{"compound": "bare a-Al2O3 surface", "system": "surface Al atom (bonded to 3 O, and to C of the adsorbate; 0.3 Å below the adsorbate-free surface's top heavy atom) beside intact adsorbed CO, surface coverage 0.90 nm⁻²", "method": "r2SCAN+rVV10", "remark": "one small patch, and a learned potential made the glass", "shortest bond length Al-O [Å]": 1.69, "longest bond length Al-O [Å]": 1.78, "bond length Al-C (to the adsorbate) [Å]": 2.14}